First-principles data

With r2SCAN+rVV10 with HSE06 band edges, we obtain for C49 ZrSi2(021) on tetragonal TlInTe2(100) (remark: this method failed a lab check: a barrier's change between two metals on one substrate) an Ec − EF at the interface of 0.0873 eV and an EF − Ev at the interface of 0.825 eV.

Calculations on Fe3Si on top of ZnSe(110) with r2SCAN with HSE06 band edges (remark: this method failed a lab check: a barrier's change between two contacts on one III–V crystal; this method failed a lab check: a barrier's change between two nitrides or other such compounds on Si or Ge) yield an Ec − EF at the interface of 0.993 eV and an EF − Ev at the interface of 1.30 eV.

With r2SCAN+rVV10 with HSE06 band edges, we obtain for Fm-3m InTe(110) on Ia-3 Y2O3(110) (remark: this method failed a lab check: a barrier's change between two metals on one substrate) an Ec − EF at the interface of 1.87 eV and an EF − Ev at the interface of 3.81 eV.

With r2SCAN+rVV10 with HSE06 band edges, we obtain for a NbS2 contact to 1L-TiS3 (remark: this method failed a lab check: a barrier's change between two contacts, against spectra) an Ec − EF at the interface of 0.943 eV and an EF − Ev at the interface of 0.172 eV.

Calculations on R-3m PtTe(0001) on P43212 ZnP2(001) with r2SCAN+rVV10 with HSE06 band edges (remark: this method failed a lab check: a barrier's change between two metals on one substrate) yield an Ec − EF at the interface of 1.21 eV and an EF − Ev at the interface of 0.918 eV.

With r2SCAN+rVV10 with HSE06 band edges, we obtain for an Ag(110) contact to 1L-ZrS3 (remark: this method failed a lab check: a barrier's change between two contacts, against spectra) an Ec − EF at the interface of 0.0172 eV and an EF − Ev at the interface of 2.01 eV.

Calculations on orthorhombic TiSi(001) on half-Heusler ThNiSn(110) with r2SCAN+rVV10 with HSE06 band edges (remark: this method failed a lab check: a barrier's change between two metals on one substrate) yield an Ec − EF at the interface of -0.0225 eV and an EF − Ev at the interface of 0.255 eV.

Calculations on hexagonal TaS2(0001) on chalcopyrite-type CuPN2(100) with r2SCAN+rVV10 with HSE06 band edges (remark: this method failed a lab check: a barrier's change between two metals on one substrate) yield an Ec − EF at the interface of 2.18 eV and an EF − Ev at the interface of 1.11 eV.